First-principles data

SnSi2 (I-4m2, tetragonal), ε_biax = -2% in the (001) plane by evGW0@r²SCAN -> calculated Eg^dir 0.805 eV
Na2AgCl3 (Immm, orthorhombic), ε_biax = +2% in the (001) plane by r²SCAN+rVV10 -> calculated Eg^dir 3.503 eV
Ba2CdSeO6 (Fm-3m, cubic) by HSEsol+SOC -> calculated Eg^dir 1.690 eV
Bi2ScAlO6 (R3) by N12 -> calculated Eg^dir 3.184 eV
Nb2FePtSn2 (I-42d, tetragonal), +3% biaxial strain in (100), no Poisson relaxation by PBEsol -> calculated Eg^dir 0.623 eV
La4Se3SCl4 (Pm), -1.2% biaxial strain in the (001) plane by M08-HX -> calculated Eg^dir 4.403 eV
AlB4N5 (I-4m2, tetragonal), -2% [110] uniaxial strain by evGW0@r²SCAN -> calculated Eg^dir 5.287 eV
Zn4HgSeTe4 (I-4, tetragonal) by B3LYP -> calculated Eg^dir 1.823 eV
BaSr2S3 (Immm, orthorhombic) by GW (G0W0 from PBEsol) -> calculated Eg^dir 3.075 eV
In3AlP3As (Amm2, orthorhombic), +2.4% biaxial strain in (010), no Poisson relaxation by DD-RSH-CAM -> calculated Eg^dir 1.266 eV
RbCdSbBr3Cl3 (P1, triclinic) by PBEsol -> calculated Eg^dir 3.137 eV
In3GaTe2SeS (Cm, monoclinic), +2.25% shear deformation between [001] and [010] by DD-RSH-CAM -> calculated Eg^dir 1.488 eV